## MoO9W2 (Cmmm), (001)-plane biaxial strain: +4.5%
PET-OMat-S (machine-learned potential) results
energy relative to the unstrained cell: 76.19 meV/atom
mean in-plane stress, positive in tension: 15.98 GPa

## AsGa2N (P-4m2), +2.25% [100]/[001] shear strain
PET-OMAD-S (machine-learned potential) results
energy relative to the unstrained cell: 1.911 meV/atom
shear stress: 1.577 GPa

## WO3 (tungstic oxide) (P4/nmm), -1.5% biaxial strain in (100), no Poisson relaxation
GGA-PBEsol results
energy relative to the unstrained cell: 8.944 meV/atom
mean in-plane stress, positive in tension: -6.681 GPa

## C2N2Ti3V (R3m), (0001)-plane biaxial strain: -4.5%
GFN1-xTB (tight binding) results
energy relative to the unstrained cell: 59.57 meV/atom
mean in-plane stress, positive in tension: -24.86 GPa

## MgCd4Se2Te3 (I-4m2), -1.5% uniaxial strain along [110]
PET-OMAD-S (machine-learned potential) results
energy relative to the unstrained cell: 0.513 meV/atom
uniaxial stress, positive in tension: -0.349 GPa

## CdZnTe2 (P3m1), -0.8% biaxial strain in the (0001) plane
bond-order (force field) results
energy relative to the unstrained cell: 0.611 meV/atom
mean in-plane stress, positive in tension: -0.502 GPa

## GeSe3Sn2 (P-3m1), (0001)-plane biaxial strain: -2.25%
MACE-MPA-0 (machine-learned potential) results
energy relative to the unstrained cell: 4.540 meV/atom
mean in-plane stress, positive in tension: -1.262 GPa

## PbSe5Sn4 (I4/mmm), (001)-plane biaxial strain: -1.2%
r²SCAN results
energy relative to the unstrained cell: 3.802 meV/atom
mean in-plane stress, positive in tension: -1.822 GPa